Calculated properties

| formula | symmetry | case | functional | remark | result | observed |
|---|---|---|---|---|---|---|
| VTaGe4 | C2/m, #12 | under 5 GPa pressure | r²SCAN | - | volume 15 Å³/atom | - |
| Pb2CaAsBr2Cl | P4/mmm, #123 | - | DFT-LDA | - | density of states within about 0.2 eV of the Fermi level 0.159 states/eV per atom; shear modulus (Hill average) 18.24 GPa; Young's modulus (Hill average) 47.98 GPa; elastic constant C11 99.57 GPa; elastic constant C12 19.93 GPa; elastic constant C13 12.91 GPa | - |
| Y3PTe2 | P-3m1 | - | GGA-PBEsol | - | bulk modulus 74 GPa | - |
| Be2Zn4S2TeSe3 | C2, #5 | - | DFT-LDA | - | hole mass (harmonic mean over directions) 0.302 m_e | - |
| CuPt-ordered Ga2AsSb | - | +3% equibiaxial strain in (0001) | HISS+SOC | doubtful: the gap is so narrow that the bands may be crossed or inverted | calculated smallest direct gap 0.083 eV | unstrained GaAs0.5Sb0.5 (alloy, F-43m): band gap = 0.81 eV |
| Ti3MoAl4 | C2/m, #12 | - | r2SCAN+SOC | - | volume 16 Å³/atom | - |
| Cd3Zn3Se5Te | P3m1 | - | PET-MAD-S 1.6 (machine-learned potential) | - | volume 27 Å³/atom | - |
| AgZn2AlO4 | I-42m, #121 | - | GGA-PBEsol | - | lowest optical phonon at the zone centre (negative if imaginary) 60.16 cm⁻¹ | - |
| Al4AsSb3 | R3m, #160 | using the Ga4AsSb3 cell parameters | GGA-PBEsol | without LO-TO splitting | highest zone-center phonon 360 cm-1 | - |
| Ti3Cu2 | I4/mmm | at 2 GPa | HSE | - | volume 15 Å³/atom | - |
| Be3ZnS3Se | P3m1, #156 | - | GGA-PBEsol | - | formation energy -0.9 eV/atom | - |
| WMoRu3Ag3 | Amm2, #38 | - | HISS | - | calculated band gap 0.0 eV | - |
| Cs4BeAs2 | R-3m, #166 | - | GGA-PBEsol | doubtful | mean electronic relative permittivity 5.252; long-wavelength refractive index (mean over directions) 2.292 | - |
| Y5B | R-3m | - | GGA-PBEsol | - | formation energy 0.1 eV/atom | - |
| InGa4AlSb6 | P3m1 | - | GGA-PBEsol | - | formation energy -0.1 eV/atom | - |
| Au2Ga2SeS3 | Cm, #8 | - | r²SCAN | - | formation energy -0.5 eV/atom | - |
| Ba2HFCl2 | P-4m2, #115 | - | HSE12 | - | electron effective mass 0.55 m_e | - |
| AgAuIn4 | P4/mmm, #123 | - | GGA-PBEsol | - | formation energy -0.1 eV/atom | - |
| Y3Lu3Al2O2 | Fmmm, #69 | - | r²SCAN | doubtful: the cell and its end members may not have kept one structure | energy of mixing from Y3AlO and Lu3AlO in the Pm-3m structure 0.398 meV/atom | - |
| Zr5Ru | Cmmm, #65 | - | SG4 | - | density of states within about 0.2 eV of the Fermi level 1.108 states/eV per atom | - |
| GaIn3As4 | P2/m, #10 | under 1.5 GPa pressure | GGA-PBEsol | - | density of states within about 0.2 eV of the Fermi level 0.396 states/eV per atom | - |
| KBiF4 | I41/amd | - | GGA-PBEsol | without LO-TO splitting | highest zone-center phonon 405 cm-1 | - |
| SrSnZnSb2 | Cmc21, #36 | - | GGA-PBEsol | - | density 6.095 g/cm³; mean distance to the nearest neighbour 2.906 Å; mean distance from the Sr site to its 11 nearest neighbours 3.531 Å | - |
| Ta4Nb3 | R-3m | - | PET-OMAD-S (machine-learned potential) | - | elastic constant C44 20.66 GPa; Poisson's ratio (Hill average) 0.440; longitudinal speed of sound in a polycrystal 3.736 km/s; transverse speed of sound in a polycrystal 1.222 km/s; elastic Debye temperature 159.1 K | - |
| B3 ZnO | - | -1.2% uniaxial strain parallel to [001] | HSE | - | calculated smallest direct gap 2.353 eV; energy relative to the unstrained cell 0.332 meV/atom; uniaxial stress, positive in tension -0.728 GPa | unstrained ZnO (zinc blende, F-43m): band gap = 3.27 eV |
| Y3O4I | P4/mmm, #123 | - | optB88-vdW | - | electron effective mass 0.90 m_e | - |
| MgZnSSe | Pmm2, #25 | under 2 GPa pressure | TASK | - | calculated smallest direct gap 3.897 eV | - |
| K4HClBr2 | P2/m, #10 | ε_biax = +2.25% in the (001) plane, all other strains zero | GGA-PBEsol | - | energy relative to the unstrained cell 3.241 meV/atom; mean in-plane stress, positive in tension 0.706 GPa | - |
| Ag2HgPbSe2Te2 | Fmm2, #42 | - | GGA-PBEsol | - | density of states within about 0.2 eV of the Fermi level 0.339 states/eV per atom; shear modulus (Hill average) 10.32 GPa; Young's modulus (Hill average) 28.85 GPa; Poisson's ratio (Hill average) 0.397; longitudinal speed of sound in a polycrystal 2.946 km/s; transverse speed of sound in a polycrystal 1.216 km/s | - |
| TiNbSe4 | P2/m | -2% biaxial strain in the (001) plane | r2SCAN+D3(BJ) | without LO-TO splitting | highest zone-center phonon 325 cm-1 | - |
| Cd8SeTe7 | P-42m, #111 | - | PET-MAD-S 1.6 (machine-learned potential) | - | formation energy -0.6 eV/atom | - |
| MgIr2Ga | P4/mmm, #123 | -1.5% equibiaxial strain in (100) | r²SCAN | without LO-TO splitting | highest zone-center phonon 381 cm-1 | - |